Calculated properties

Within r2SCAN meta-GGA, the (210) face of CsCl-type ScMg is found to have a work function of 3.46 eV.
Within anisotropic Eliashberg theory in r²SCAN, Pd3Zn4 (space group Immm) is found to have a superconducting temperature by anisotropic Eliashberg theory in r2SCAN, with any correction for spin-orbit coupling of 0.0 K.